Computed values

When SeO2 (P42/mbc) is measured, the refractive index is 1.76 (at 589 nm) and the size of the birefringence is 0.03 (at 589 nm). Calculations on SeO2 in P41212 with r2SCAN+D3(BJ)-ATM yield a mean electronic relative permittivity of 4.564, a long-wavelength refractive index (mean over directions) of 2.136 and a birefringence (extraordinary less ordinary index) of 0.114.